amorphous InGaZnO4, Zn atom (bonded to 4 O; 3.87 Å from the defect) at an O vacancy holding one H (charge -1; as H on metal; the missing O was bonded to 1 In and 2 Ga; nearest metals Ga at 1.5 Å, Zn at 1.6 Å, Zn at 2.3 Å, Ga at 2.5 Å and Ga at 3.0 Å)
functional: r²SCAN
remark: such values missed their lab check; a learned potential made the glass; metals trap two of the electrons, and in HSE06 such forms are almost never as stable as charge +1; the sign means little, as η is near 1
quadrupole coupling C_Q of ⁶⁷Zn: 19.7 MHz
field-gradient asymmetry η: 0.96

a-InGaZnO (In:Ga:Zn = 3:1:2), Zn atom (bonded to 4 O at 1.91 to 2.06 Å), pristine structure from quench run 2
functional: HSE06 on r2SCAN geometries
remark: such values missed their lab check; a learned potential made the glass
quadrupole coupling C_Q of ⁶⁷Zn: 25.8 MHz

a-InGaZnO (In:Ga:Zn = 5:1:3), Zn atom (bonded to 4 O; 3.86 Å from the defect) at interstitial H (charge -1; as H on metal; nearest metals In at 1.8 Å, Zn at 1.9 Å, In at 2.7 Å, Zn at 2.8 Å and Zn at 3.6 Å)
functional: HSE06 on r2SCAN geometries
remark: such values missed their lab check; a learned potential made the glass; usually not the lowest form at this charge
quadrupole coupling C_Q of ⁶⁷Zn: 23.9 MHz

a-InGaZnO (In:Ga:Zn = 2:1:2), Zn atom (bonded to 4 O at 1.92 to 2.04 Å), pristine structure from quench run 2
functional: HSE06 on r2SCAN geometries
remark: such values missed their lab check; a learned potential made the glass; the sign means little, as η is near 1
quadrupole coupling C_Q of ⁶⁷Zn: -17.9 MHz